PET-MAD-S 1.6 (machine-learned potential) gives the (110) surface of BaAu2InSn (P4/nmm) (4.9 Å film) a surface energy of 0.61 J/m².